## cubic TiFe [No. 221], (1 1 0) surface plane, 12.4 Å film
r²SCAN+rVV10 results
density of states within about 0.2 eV of the Fermi level: 0.578 states/eV per atom

## monoclinic ordered In0.5Ga0.5AlO3 [No. 8]
PBEsol results
lattice constant a: 12.34 Å
lattice constant b: 3.074 Å
lattice constant c: 5.857 Å
density: 5.129 g/cm³
mean distance to the nearest neighbour: 1.851 Å
β of the conventional cell: 103.0 °

## HfO2 (hafnium(IV) oxide), (100)-cut slab, about 10 Å thick, with Se for the outermost O
r²SCAN+rVV10 results
calculated band gap: 0.6 eV

## AlGa5Se3S3, neutral antisite selenium on the gallium sublattice (Se_Ga) (next to 1 Al, 2 S and 1 Se) in a sheet, 36-atom cell
PBEsol results
height between the outermost atoms: 3.816 Å
mean outward shift of the defect site's first shell of neighbours: 0.193 Å
largest shift of a host atom: 0.619 Å

## tetragonal GaAl6BP8 [No. 111], neutral missing phosphorus atom (V_P) (next to 3 Al and 1 Ga), 32-atom cell
PBEsol+D3(BJ) results
remark: doubtful
net spin moment of the cell: 0.376 μB
largest spin moment on one atom: 0.057 μB

## rhombohedral PbCdTe2 [No. 166], (11-20) surface plane, 8.8 Å film
WC results
calculated band gap: 0.5 eV

## rhombohedral ordered Ga0.5Al0.5P [No. 160], neutral oxygen interstitial (O_i), under +4.5% of biaxial strain in the (0001) plane ({111} on the underlying cubic axes), 28-atom cell, from the pure elements
PBEsol results
formation energy: -2.4 eV

## tetragonal ordered Mg0.5Cd0.5O [No. 123]
MACE-MPA-0 (machine-learned potential) results
shear modulus (Hill average): 63.55 GPa
Young's modulus (Hill average): 165.2 GPa
energy of mixing from MgO and CdO in the Fm-3m structure: 135.3 meV/atom
Poisson's ratio (Hill average): 0.300
longitudinal speed of sound in a polycrystal: 6.169 km/s
transverse speed of sound in a polycrystal: 3.299 km/s

## rock-salt lanthanum monoarsenide, (0 0 1) surface plane, 12.2 Å film
r²SCAN results
remark: doubtful: the gap is so narrow that the bands may be crossed or inverted
calculated band gap: 0.1 eV

## ZrSSe [P-3m1], sheet, 4 layers
revPBE results
electron affinity: 5.7 eV

## orthorhombic ordered PtSi0.5Ge0.5 [No. 26]
PBE results
density of states within about 0.4 eV of the Fermi level: 0.249 states/eV per atom

## Y2GeSiO7 [Cm]
HSE06@PBE results
calculated band gap: 6.2 eV

## rhombohedral AlN (aluminium nitride) [No. 166], neutral missing nitrogen atom (V_N), under +0.8% of biaxial strain in the (111) plane, 32-atom cell
vdW-DF results
remark: doubtful: the cell isn't fully relaxed
net spin moment of the cell: 1 μB
largest spin moment on one atom: 0.100 μB

## tetragonal Ni2CdO4 [No. 88]
r²SCAN results
remark: doubtful: it includes the strain energy of another functional's geometry
formation energy: -1.1 eV per atom

## triclinic Ti3VO8 [No. 1], neutral vanadium self-interstitial, 36-atom cell, from the pure elements
r²SCAN results
remark: doubtful: it includes the strain energy of another functional's geometry
formation energy: -1.6 eV

## tetragonal IrPt3 [No. 123], (1 1 0) surface plane, 5.9 Å film
PBE results
mean distance to the nearest neighbour: 2.704 Å
distance between the film's outermost nuclei: 3.888 Å
shortest distance between two atoms: 2.674 Å

## tetragonal strontium acetylide [No. 139]
PBE results
formation energy: -0.1 eV per atom
expt.: formation enthalpy = -84.5 kJ/mol (tetragonal, 298 K)

## orthorhombic LiCuBr2 [No. 31]
PBE0 results
calculated widest gap near the Fermi level: 3.935 eV
calculated gap between filled and empty levels: 3.935 eV

## monoclinic ordered GaSe0.25S0.75 [No. 8], two-dimensional (2D) nanosheet, 1 layer
PBE+D3(BJ) results
formation energy: -0.6 eV per atom

## rhombohedral Ag (metallic silver) [No. 166]
SCC-DFTB (tight binding) results
density of states within about 0.2 eV of the Fermi level: 0.350 states/eV per atom
mean Fermi velocity: 10.95 10⁵ m/s

## monoclinic ordered Sn0.05Ge0.05Si0.9 [No. 8]
MACE-MPA-0 (machine-learned potential) results
formation energy: 0.0 eV per atom

## δ-CsPbI3 [Pnma], (010) surface, 9.5 Å film
HSE06 results
electron affinity: 2.7 eV

## matlockite-type BaFI, (1 0 0) surface plane, 6.9 Å film
PBE results
calculated band gap: 3.5 eV

## MnP2SnSe4S2, two-dimensional (2D) nanosheet
PBE results
largest spin moment on one atom: 3.999 μB